First-principles data

According to PBE+D3(BJ), BiSbTe3 in Cm has a mean atomic volume of 32.6 A^3/atom.